DFT results

1. Mn5Si3-type Si3V5, (0001)-oriented surface, top layer half a plane of V, then V3Si3: DFT-r2SCAN surface energy 2.30 J/m²
2. rhombohedral B2HfO6Sr (space group R-3), (01-12)-oriented surface, top layer O, then B, O, O and SrHf: DFT-r2SCAN surface energy 0.77 J/m²
3. tetragonal RhV (space group P4/mmm), (001)-oriented surface, top layer half a plane of Rh, then V: DFT-r2SCAN surface energy 2.79 J/m²
4. trigonal BiFeIrO6 (space group P-31c), (0001)-oriented surface, top layer half a plane of Fe, then 3 O: DFT-r2SCAN surface energy 0.39 J/m²